* Au$_{2}$In$_{3}$Al (space group P-4m2): DFT-r2SCAN interband ε$_{2}$ at 0.5 eV 50, interband ε$_{2}$ at 0.75 eV 29, interband ε$_{2}$ at 1 eV 18, interband ε$_{2}$ at 1.25 eV 13, interband ε$_{2}$ at 1.5 eV 11, interband ε$_{2}$ at 2 eV 18
* SrPt$_{2}$Ge (space group Pnma): DFT-r2SCAN interband ε$_{2}$ at 0.5 eV 49, interband ε$_{2}$ at 0.75 eV 28, interband ε$_{2}$ at 1 eV 17, interband ε$_{2}$ at 1.25 eV 16, interband ε$_{2}$ at 1.5 eV 16, interband ε$_{2}$ at 2 eV 16
* Pd$_{2}$AgAu (space group I4/mmm): DFT-r2SCAN interband ε$_{2}$ at 0.5 eV 59, interband ε$_{2}$ at 0.75 eV 30, interband ε$_{2}$ at 1 eV 25, interband ε$_{2}$ at 1.25 eV 22, interband ε$_{2}$ at 1.5 eV 18, interband ε$_{2}$ at 2 eV 15
* Y2Fe2RhIr2B4 (space group Fmmm): DFT-r2SCAN interband ε$_{2}$ at 3 eV 13, interband ε$_{2}$ at 5 eV 8.9
* Ti$_{3}$Pt$_{2}$Si$_{3}$ (space group Cmcm): DFT-r2SCAN interband ε$_{2}$ at 0.5 eV 49, interband ε$_{2}$ at 0.75 eV 38, interband ε$_{2}$ at 1 eV 32, interband ε$_{2}$ at 1.25 eV 26, interband ε$_{2}$ at 1.5 eV 25, interband ε$_{2}$ at 2 eV 20
* SrAu$_{2}$GaAl (space group P4/nmm): DFT-r2SCAN interband ε$_{2}$ at 0.5 eV 84, interband ε$_{2}$ at 0.75 eV 45, interband ε$_{2}$ at 1 eV 32, interband ε$_{2}$ at 1.25 eV 22, interband ε$_{2}$ at 1.5 eV 19, interband ε$_{2}$ at 2 eV 17
* Y$_{4}$SnSeS$_{2}$ (space group P2/m): DFT-r2SCAN interband ε$_{2}$ at 0.5 eV 39, interband ε$_{2}$ at 0.75 eV 22, interband ε$_{2}$ at 1 eV 13, interband ε$_{2}$ at 1.25 eV 9.0, interband ε$_{2}$ at 1.5 eV 8.0, interband ε$_{2}$ at 2 eV 8.2
* Ta$_{2}$Ni$_{3}$Al (space group P6$_{3}$/mmc): DFT-r2SCAN interband ε$_{2}$ at 0.5 eV 72, interband ε$_{2}$ at 0.75 eV 60, interband ε$_{2}$ at 1 eV 45, interband ε$_{2}$ at 1.25 eV 37, interband ε$_{2}$ at 1.5 eV 28, interband ε$_{2}$ at 2 eV 24